DFT results

Formula & Space group & Case & Functional & Remark & Result \\
\hline
(010) Ca$_6$Pd$_5$Ag surface & Cmmm & film thickness 22.3 Å & r2SCAN meta-GGA & doubtful & D(E) averaged from about 0.2 eV below to about 0.2 eV above E$_F$ 0.278 states/eV per atom \\
LiVF$_6$ & C2/m & neutral helium interstitial ($\mathrm{He_{i}}$), 32-atom supercell, elemental reference states & r2SCAN meta-GGA & - & ΔE$_f$ 0.16 eV \\
(11$\bar{2}$0) RuCoNi$_2$ surface & R$\bar{3}$m & film thickness 3.8 Å & r2SCAN meta-GGA & doubtful & work function 4.28 eV \\
orthorhombic-II HfO$_2$ & - & gadolinium-on-hafnium substitution ($\mathrm{Gd_{Hf}}$), Gd doping level: 6.25% & PBE0 & doubtful & cell spin magnetic moment 6.25 Bohr magnetons; largest single-site spin moment (m$_{max}$) 6.834 Bohr magnetons \\
In7GaSe6S2 & P1 & neutral Ga interstitial, 32-atom cell, from the pure elements & PET-OMat-S (machine-learned potential) & doubtful: it includes the strain energy of another functional's geometry & ΔE$_f$ 1.07 eV \\
ZrTi4Ir & C2/m & (100) surface, 16.1 Å film & HSE06 hybrid DFT & doubtful: it includes the strain energy of another functional's geometry & surface energy γ 2.41 J/m2 \\
(110) MgZrNi$_2$Bi$_2$ surface & I$\bar{4}$2d & film thickness 8.7 Å & HSE06 hybrid DFT & - & theoretical bandgap 0.33 eV \\
(0001) Mn$_3$Co surface & P6$_3$/mmc & film thickness 5.8 Å & DFT (PBEsol) & doubtful & surface energy γ 3.30 J/m2 \\
(100) Ta$_5$Cr surface & Cmmm & film thickness 9.2 Å & DFT (PBEsol) & - & D(E) averaged from about 0.2 eV below to about 0.2 eV above E$_F$ 1.199 states/eV per atom \\
BaCa3Se4 & P4/mmm & (110) surface, 15.3 Å film & rev-vdW-DF2 & - & theoretical minimum direct energy gap 2.014 eV \\
Sr$_2$Pt$_4$CuAl$_3$ & P$\bar{4}$m2 & indium-on-aluminum substitution ($\mathrm{In_{Al}}$) (4-fold site), substitution level 1/12 & r2SCAN meta-GGA & - & D(E) averaged from about 0.4 eV below to about 0.4 eV above E$_F$ 0.421 states/eV per atom \\
Ta$_5$RhPt$_4$ & P4/mmm & - & EV93 & - & theoretical bandgap 0.00 eV \\